First-principles data

| Compound | Space group | System | Method | Remark | Result |
|---|---|---|---|---|---|
| Hf3Si | I4/mmm | Vac_Hf× defect (site 2 of 2), 36-atom cell, Hf-rich | revTPSS | doubtful: it includes the strain energy of another functional's geometry | E_form 1.5 eV |
| YPtP | P-6m2 | (11-20)-oriented surface, 12.2 Å film | DFT (PBEsol) | - | surface energy per unit area 1.6 J m-2 |
| CoNi2Al2 | R-3m | (0001)-oriented surface, 9.7 Å film | HSE06 hybrid DFT | - | magnetization M 0.4 μB/atom |
| NaCd2InS4 | I-42m | neutral Na-on-In antisite, 32-atom cell | r²SCAN+D3(BJ) | - | net μ_spin per cell 1.926 μB; largest local magnetic moment (spin contribution) 0.270 μB |
| Ti2Ga3 | P4/m | (110)-oriented surface, 8.8 Å film | DFT (PBEsol) | - | E_vac − EF 3.8 eV |
| SiSbSe3 | R-3 | atomically thin sheet, 1 layer | rVV10 | - | formation energy from the elements -0.2 eV atom⁻¹ |
| HfZrPd4In2 | P-6m2 | Vac_Pd× defect (next to 3 Hf, 3 In, 4 Pd and 1 Zr), 32-atom cell | HSE06 hybrid DFT | - | DOS near EF (about ±0.4 eV) 0.417 states/eV per atom |
| Ca2LaGa6 | P-31m | Vac_Ca× defect, 54-atom cell | r2SCAN meta-GGA | doubtful | DOS near EF (about ±0.4 eV) 0.436 states/eV per atom |
| In2AlAs3 | Imm2 | (010)-oriented surface, 18.9 Å film | LAK | - | E_vac − E_CBM 3.8 eV |
| Ag4TeO5 | I4/m | (100)-oriented surface, 12.4 Å film | GAM | - | DOS near EF (about ±0.2 eV) 0.497 states/eV per atom |
| VNi8 | I4/mmm | (101)-oriented surface, 9.4 Å film | DFT (PBEsol) | - | DOS near EF (about ±0.2 eV) 1.361 states/eV per atom; spin polarisation near the Fermi level -39.33 %; largest local magnetic moment (spin contribution) 0.340 μB |
| MgCu2Se2 | - | (11-20)-oriented slab, about 8 Å thick (on the ordered crystal's own axes) | HSE12 | - | computed band gap 2.1 eV |
| PtNi2Sn4 | R-3m | Vac_Sn× defect (10-fold site), 28-atom cell | r2SCAN meta-GGA | - | DOS near EF (about ±0.4 eV) 0.378 states/eV per atom |
| SnTaNbO6 | Cm | Vac_O× defect (site 4 of 6), 27-atom cell | MVS | - | net μ_spin per cell 1.998 μB; largest local magnetic moment (spin contribution) 1.371 μB |
| Sc2Se | Pnma | (100)-oriented surface, 14.4 Å film | DFT-LDA | - | DOS near EF (about ±0.2 eV) 1.101 states/eV per atom |
| Mo2P | I4/mcm | - | r²SCAN+rVV10 | - | cell volume per atom 14 Å^3/atom |
| Cs4Mg2Cd2Sb3As | Fmm2 | - | r2SCAN meta-GGA | - | average distance from Sb to its 4 nearest neighbors 2.958 angstrom |
| PdPtGe | I-4m2 | - | r²SCAN-L | doubtful: it includes the strain energy of another functional's geometry | formation energy from the elements -0.4 eV atom⁻¹ |
| TaW2S6 | Cm | N_S defect (site 1 of 6), 1 in 30 | rVV10 | doubtful: the average over energy may be far from the value at the Fermi level itself, and can even change the other way | DOS near EF (about ±0.4 eV) 0.334 states/eV per atom |
| ZnIn2SiN4 | Fmm2 | - | DFT (PBEsol) | - | cell volume per atom 13 Å^3/atom |
| YbZnPb | P63mc | (10-10)-oriented surface, 8.1 Å film | MACE-MPA-0 (machine-learned potential) | - | surface energy per unit area 0.8 J m-2 |
| La8P4S3 | C2/m | Vac_La× defect (next to 3 P and 3 S), 30-atom cell | SCAN | - | DOS near EF (about ±0.4 eV) 0.494 states/eV per atom |
| WRh2Co | Ama2 | - | DFT (PBEsol) | - | isotropic aggregate VP 5.935 km/s; transverse sound velocity vt of the polycrystalline aggregate 3.233 km/s; Debye temperature (elastic) 455.7 K |
| NaSe2 | I-42d | Te substituting for Se (4-fold site), 1 in 32 | DFT (PBEsol) | - | substitutional energy 0.3 eV |